Simulation summary

At the DFT-PBEsol level, Ta2Cu (P21/m, No. 11) shows a volume per atom of 16 Å³ per atom.

According to DFT-PBEsol, In6PSb3As2 (C2, No. 5) has a volume per atom of 31 Å³ per atom.

According to DFT-HSE06, CdCuTeF (P4/nmm, No. 129) has a volume per atom of 18 Å³ per atom.

At the r²SCAN+D4 level, Al4PAsSb2 (Amm2) shows a volume per atom of 25 Å³ per atom.

At the AM05 level, ordered Cd0.5Hg0.5Te (R3m, No. 160) shows a volume per atom of 35 Å³ per atom.

At the EAM (force field) level, FeNiCu2 (P4mm, No. 99) shows a volume per atom of 12 Å³ per atom.

At the PET-OMat-S (machine-learned potential) level, TiTa4 (R-3m) shows a volume per atom of 18 Å³ per atom.

At the DFT-PBEsol level, K3Na3Sb2AsH3 (R3, No. 146) shows a volume per atom of 27 Å³ per atom.